Task: estimate the ωB97X-D3(BJ) result for gaseous NbFCl2⁻ (quartet, anion of: dichlorofluoroniobium).
Answer: Nb–F distance 1.954 Å, Nb–Cl distance (center to ligand) 2.413 Å, bond angle ∠(Cl–Nb–Cl) 125 degrees and angle between the Nb–Cl and Nb–F bonds 117 degrees

Task: estimate the ωB97X-D3(BJ) result for the gas-phase ligand exchange NbF5 + SiH3N(CH3)2 → Nb(N(CH3)2)F4 + SiH3F.
Answer: r(Nb–F) of the reacting bond in the first reactant 1.87 Å, MBO of the reacting Nb–F bond in reactant 1 0.93, Nb Hirshfeld charge (first reactant) 1.16 e, length of the silicon–nitrogen bond that reacts in the second reactant 1.72 Å, Mayer bond order of the second reactant's reacting silicon–nitrogen bond 1.11 and Hirshfeld charge of the silicon atom in the second reactant 0.34 e